orthorhombic MnGeN₂
functional: r2SCAN meta-GGA
total magnetic moment per atom: 0.0 μB/atom